At the r2SCAN+SOC level, the neutral point defect Cu_Al (next to 8 Al, 1 Mo and 3 Ta) in monoclinic TaMoCuAl8 (Cm) (pure-element reservoirs, 33-atom supercell) (remark: doubtful: it includes the strain energy of another functional's geometry) shows a formation enthalpy of 0.5 eV.
According to GAM, the neutral point defect H_i in trigonal ZrTi2N3 (P-3m1) (pure-element reservoirs, 48-atom supercell) (remark: doubtful: it includes the strain energy of another functional's geometry) has a formation enthalpy of 2.0 eV.
At the DFT (r2SCAN) level, the neutral point defect V_Pd in tetragonal Ti2Pt2Pd (P4/mbm) (pure-element reservoirs, 30-atom supercell) shows a formation enthalpy of 2.2 eV.
According to hybrid DFT (HSE06), the neutral point defect Rh_Na in rhombohedral NaRhSe2 (R-3m) (pure-element reservoirs, 28-atom supercell) (remark: doubtful: it includes the strain energy of another functional's geometry) has a formation enthalpy of 2.7 eV.
According to hybrid DFT (HSE06), the neutral point defect As_i in monoclinic ordered Ba2AsCl0.5I0.5 (P2/m) (pure-element reservoirs, 32-atom supercell) (remark: doubtful: it includes the strain energy of another functional's geometry) has a formation enthalpy of 1.0 eV.
According to OFR2, a neutral C interstitial in WPd12 (Im-3) (26-atom cell, W-rich) (remark: doubtful: it includes the strain energy of another functional's geometry) has a formation enthalpy of 0.7 eV.
At the PET-OMAD-S (machine-learned potential) level, the neutral point defect V_Al in tetragonal Ga5Al2As7 (I-4m2) (pure-element reservoirs, 28-atom supercell) shows a formation enthalpy of 3.5 eV.
According to AM05, the neutral point defect K_i in orthorhombic RbKAuP (Amm2) (pure-element reservoirs, 32-atom supercell) (remark: doubtful: it includes the strain energy of another functional's geometry) has a formation enthalpy of 2.1 eV.
According to SG4, a neutral Al vacancy (next to 8 Al and 4 Ti) in TiMoAl4 (I-4m2) (48-atom cell, from the pure elements) (remark: doubtful: it includes the strain energy of another functional's geometry) has a formation enthalpy of 1.8 eV.
At the hybrid DFT (HSE06) level, the neutral point defect Al_Li in spinel LiAl5O8 (pure-element reservoirs, 56-atom supercell) (remark: doubtful: it includes the strain energy of another functional's geometry) shows a formation enthalpy of 7.3 eV.
At the hybrid DFT (HSE06) level, the neutral point defect V_N in tetragonal InAl2BN4 (P-42m) (pure-element reservoirs, 32-atom supercell) shows a formation enthalpy of 2.6 eV.
At the hybrid DFT (HSE06) level, the neutral point defect Sb_In in orthorhombic ordered In0.25Ga0.75P0.75Sb0.25 (Pmm2) (pure-element reservoirs, 32-atom supercell) (remark: doubtful: it includes the strain energy of another functional's geometry) shows a formation enthalpy of 1.7 eV.
According to SevenNet-l3i5 (machine-learned potential), the neutral point defect v_S (site 5 of 6) in trigonal WVS3Te (P3m1) (pure-element reservoirs, 36-atom supercell) (remark: doubtful: it includes the strain energy of another functional's geometry) has a formation enthalpy of 0.9 eV.
According to DFT-PBEsol, the neutral point defect O_i in trigonal Ru3PtNi3Ge4 (P3m1) (pure-element reservoirs, 33-atom supercell) (remark: doubtful: a reported test of magnetic order or of stability may not show what is said of it) has a formation enthalpy of -1.9 eV.
According to DFT (LDA), the neutral point defect V_In in tetragonal Pt4InP (P4/mmm) (pure-element reservoirs, 24-atom supercell) (remark: doubtful: it includes the strain energy of another functional's geometry) has a formation enthalpy of 4.2 eV.
At the DFT-PBEsol level, the neutral point defect Te_Se (site 2 of 5) in monoclinic Cd3Zn3Se5Te (Cm) (pure-element reservoirs, 36-atom supercell) shows a formation enthalpy of 0.6 eV.